At the r2SCAN level, pyrochlore yttrium dititanate shows a lattice parameter a of 10.098 Å. Experiment gives it a = 10.09 Å (pyrochlore, X-ray diffraction).
According to PBE0, L21 AlTiCo2 has an average volume per atom of 12.7 Å^3/atom.